Calculated properties

compound; space group; case; method; remark; result
Ir1 Ru1 Sr4; P4/mmm, #123; -; DFT (r2SCAN); -; "density of states N(E) averaged over approximately EF ± 0.4 eV 0.763 states/eV per atom; Γ-point frequency of the computational cell's topmost phonon branch 155.5 1/cm"
Ag4 Br2 K1 N1; R-3m, #166; -; DFT (PBEsol); -; E_f -0.02 eV atom⁻¹
B1 In1 N2; P-4m2, #115; -; r2SCAN+rVV10; -; cell volume per atom 10.0 A^3/atom
B2 Co1 N2 Ni1 Y2; P-4m2, #115; -; MACE-MPA-0 (machine-learned potential); -; K0 183 GPa
As2 B4 P3 Sb1; R3m, #160; P = 6 GPa; hybrid DFT (HSE06); -; calculated VBM–CBM gap 0.00 eV
Mg1 Sn1 Te2; R-3m, #166; P = 2 GPa; r2SCAN+SOC; -; density of states N(E) averaged over approximately EF ± 0.2 eV 0.024 states/eV per atom
Hf1 Si6 W2; C222, #21; -; DFT (PBEsol); doubtful: the average over energy may be far from the value at the Fermi level itself, and can even change the other way; density of states N(E) averaged over approximately EF ± 0.2 eV 0.271 states/eV per atom
Al2 As1 Bi1 In2 Sb2; Fmm2, #42; -; MACE-MPA-0 (machine-learned potential); -; K0 44 GPa